First-principles data

Mg2CdGeO4 (Cm) / rev-vdW-DF2 / atomic volume 12.8 Å³/atom
PdInCl6 (P-1) / GGA-PBEsol / atomic volume 22.5 Å³/atom
PbGe7SeTe7 (Cm), under uniaxial strain of -4.5% in the [100] direction / r²SCAN / atomic volume 28.8 Å³/atom
intermetallic FeCo3Pt3 (Cm) / GGA-PBEsol / atomic volume 12.7 Å³/atom
intermetallic Hf8V3CrIr4 (Pm-3m) / r²SCAN / atomic volume 17.3 Å³/atom
Al3InSb2As2 (R3m), (0001) biaxial strain, ε = -2.25% / mBEEF / atomic volume 26.4 Å³/atom
SrC4O4 (I41/amd) / r²SCAN / atomic volume 15.1 Å³/atom
intermetallic Pt4Cu3 (R3), under uniaxial strain of -1% in the [1-100] direction / PET-MAD-S 1.6 (machine-learned potential) / atomic volume 13.9 Å³/atom
KO2I (C2/c) / r²SCAN / atomic volume 21.4 Å³/atom
Mn2Al3Ga3 (C222), +1.2% biaxial strain in the (001) plane / PET-OMat-S (machine-learned potential) / atomic volume 14.6 Å³/atom
LaRh2O6 (lanthanum rhodium oxide) (P-31m), (10-10) biaxial strain, ε = +2.4% / GGA-PBEsol / atomic volume 13.5 Å³/atom
intermetallic Y3Cd2Al7 (R-3m) / r²SCAN / atomic volume 20.1 Å³/atom